Computed values

With r2SCAN meta-GGA, we obtain for Ga2Al2AsSb3 in R3m a lowest ω_opt(Γ) (< 0 if imaginary) of 40.09 1/cm. With PET-OMAD-S (machine-learned potential), we obtain for CaGaGeH in P3m1 a lowest ω_opt(Γ) (< 0 if imaginary) of 143.4 1/cm. With r2SCAN meta-GGA, we obtain for ThPt2Si2 in I4/mmm a lowest ω_opt(Γ) (< 0 if imaginary) of 31.71 1/cm. Calculations on ordered PbSe0.5Te0.5 in P3m1 with DFT-LDA yield a lowest ω_opt(Γ) (< 0 if imaginary) of 29.69 1/cm. Calculations on Ir2Pd in I4/mmm with DFT-LDA yield a lowest ω_opt(Γ) (< 0 if imaginary) of 134.6 1/cm. With Stillinger-Weber (force field), we obtain for HgZnSSe in R3m (at 4 GPa) a lowest ω_opt(Γ) (< 0 if imaginary) of 74.93 1/cm. Calculations on Ag4SrSe2I2 in P4/mmm with PET-OMat-S (machine-learned potential) yield a lowest ω_opt(Γ) (< 0 if imaginary) of -43.61 1/cm. With MACE-MPA-0 (machine-learned potential), we obtain for NdIrAuSi3 in P-6m2 a lowest ω_opt(Γ) (< 0 if imaginary) of -81.85 1/cm. With SevenNet-0 (machine-learned potential), we obtain for SnZr2GeO8 in Pmm2 a lowest ω_opt(Γ) (< 0 if imaginary) of -156.8 1/cm. Calculations on arsenic triiodide (AsI3) in R-3 (2 GPa) with r2SCAN+D3(BJ) yield a lowest ω_opt(Γ) (< 0 if imaginary) of 49.63 1/cm. With rVV10, we obtain for WO2 in R3m a lowest ω_opt(Γ) (< 0 if imaginary) of 464.5 1/cm. With PET-MAD-S 1.6 (machine-learned potential), we obtain for Ge5Si2C3 in Cm a lowest ω_opt(Γ) (< 0 if imaginary) of -71.34 1/cm. With MACE-MPA-0 (machine-learned potential), we obtain for Fe7Co5Ni2 in P2/m a lowest ω_opt(Γ) (< 0 if imaginary) of 85.02 1/cm. With SevenNet-l3i5 (machine-learned potential), we obtain for ScInSi2O7 in C2 a lowest ω_opt(Γ) (< 0 if imaginary) of 120.7 1/cm. With DFT-LDA, we obtain for a freestanding sheet of cobalt chloride (CoCl2) (+3.6% in-plane biaxial strain) a lowest ω_opt(Γ) (< 0 if imaginary) of 149.9 1/cm. With EAM (force field), we obtain for TaMo in Cmmm (biaxially strained by +0.75% in the (100) plane) a lowest ω_opt(Γ) (< 0 if imaginary) of 117.3 1/cm. With GGA-PBE, we obtain for cubic potassium hexabromostannate in Fm-3m (biaxially strained by -1.5% in the (110) plane) a lowest ω_opt(Γ) (< 0 if imaginary) of -32.89 1/cm. Calculations on GeCoSi in F-43m with GGA-PBEsol yield a lowest ω_opt(Γ) (< 0 if imaginary) of 240.4 1/cm. With GGA-PBEsol, we obtain for K2PtC2 in P-3m1 a lowest ω_opt(Γ) (< 0 if imaginary) of 55.31 1/cm. Calculations on a freestanding sheet of germanium selenide (GeSe) (-3% in-plane biaxial strain) with RPBE (remark: doubtful: it relaxed to a cell whose proportions differ from the given one's by over 8%) yield a lowest ω_opt(Γ) (< 0 if imaginary) of 49.64 1/cm. With DFT-LDA, we obtain for hcp nickel in P63/mmc a lowest ω_opt(Γ) (< 0 if imaginary) of 151.6 1/cm. With GGA-PBEsol, we obtain for MgGaSe2I in P2/m a lowest ω_opt(Γ) (< 0 if imaginary) of 33.76 1/cm. With WC, we obtain for ordered W0.5Mo0.5 in Cmmm (biaxially strained by -3.6% in the (001) plane) a lowest ω_opt(Γ) (< 0 if imaginary) of 141.0 1/cm. With rigid-ion Morse (force field), we obtain for BST50 (BaSrTi2O6) in Fm-3m (-1.5% uniaxial strain parallel to [111]) a lowest ω_opt(Γ) (< 0 if imaginary) of 130.9 1/cm. With Stillinger-Weber (force field), we obtain for Cd3Zn3SSe5 in P3m1 a lowest ω_opt(Γ) (< 0 if imaginary) of 35.01 1/cm. Calculations on GeZrO4 in Cmmm with SevenNet-0 (machine-learned potential) yield a lowest ω_opt(Γ) (< 0 if imaginary) of 134.7 1/cm. With PET-OMat-S (machine-learned potential), we obtain for MnFe2Co9 in P4/mmm a lowest ω_opt(Γ) (< 0 if imaginary) of 108.4 1/cm. With GFN1-xTB (tight binding), we obtain for B3AlP2As2 in Cm a lowest ω_opt(Γ) (< 0 if imaginary) of -34.10 1/cm. With PET-OMat-S (machine-learned potential), we obtain for PbSiGe2 in P3m1 a lowest ω_opt(Γ) (< 0 if imaginary) of 28.79 1/cm. With MACE-MPA-0 (machine-learned potential), we obtain for ordered Nb0.5Ta0.5N in P-3m1 a lowest ω_opt(Γ) (< 0 if imaginary) of 128.4 1/cm. With r2SCAN meta-GGA, we obtain for scandium oxide (Sc2O3) in R-3c (-2% uniaxial strain parallel to [1-100]) a lowest ω_opt(Γ) (< 0 if imaginary) of 208.4 1/cm. Calculations on SrCd2As2 in P-3m1 (+3% [1-100] uniaxial strain, lateral dimensions fixed) with GGA-PBEsol yield a lowest ω_opt(Γ) (< 0 if imaginary) of 57.96 1/cm.